First-principles data

DFT-PBE gives CuMgS2 (copper magnesium sulfide) in P-4m2 a DOS within ~0.2 eV of E_F of 0.812 states/eV per atom and a mean Fermi velocity ⟨v_F⟩ of 2.513 10⁵ m/s.
DFT-r2SCAN gives Li2PtIn in F-43m a DOS within ~0.2 eV of E_F of 0.339 states/eV per atom and a mean Fermi velocity ⟨v_F⟩ of 9.200 10⁵ m/s.
DFT-r2SCAN predicts that ordered Sr0.5Ca0.5AlO3 in P4/mmm (-0.75% strain applied along the [001] axis) has a DOS within ~0.2 eV of E_F of 0.608 states/eV per atom.
LAK predicts that TaWS3Se in P3m1 (+1% biaxial strain in the (0001) plane) has a DOS within ~0.2 eV of E_F of 0.389 states/eV per atom.
DFT-PBE gives GaBAsSb in R3m a DOS within ~0.2 eV of E_F of 0.325 states/eV per atom and a mean Fermi velocity ⟨v_F⟩ of 9.612 10⁵ m/s.
DFT (LDA) predicts that MgAgC2 (magnesium silver carbide) in P-6m2 (pressurized to 6 GPa) has a DOS within ~0.2 eV of E_F of 0.279 states/eV per atom and a mean Fermi velocity ⟨v_F⟩ of 8.080 10⁵ m/s.
RPBE predicts that ordered NiGe0.5Si0.5 in Pmc2_1 (-1% equibiaxial strain in (100)) has a DOS within ~0.2 eV of E_F of 0.290 states/eV per atom.
WC predicts that Nb3Sn intermetallic in Pm-3m has a DOS within ~0.2 eV of E_F of 1.006 states/eV per atom.